Computed values

Compound; Symmetry; System; Theory; Remark; Mean electron mass [electron masses]
MgCd2Zn3S6; #156; +2% biaxial (11-20) strain at constant perpendicular cell length; GGA-PBEsol; -; 0.15
CO2 phase III; -; 8 GPa; r2SCAN+D3(BJ); -; 1.11
C6H18N8O6S2; P-1; -2.4% biaxial strain in the (001) plane; r2SCAN+D3(BJ); -; 2.21
YHBrI; #164; -; MS-B86bl; -; 0.97
Al7P2As3Sb2; R3m; -; r²SCAN; -; 0.34
C5H6N2O5; #2; -; OFR2; doubtful; 6.96
ordered Rb1.5KLi0.5Sb; #166; -; r2SCAN+SOC; -; 0.18
Ga3B2As4Sb; #8; -; BEEF-vdW; doubtful; 0.22
Ca4ZnS5; R-3m; -; GGA-PBEsol; -; 0.46
NaAlAg2Cl6; R3; at 6 GPa; GGA-PBEsol; -; 0.34
ordered AlAs0.25Sb0.75; #121; -; r²SCAN; -; 0.24
SnS2; #227; -; PBEsol+D3(BJ); -; 0.36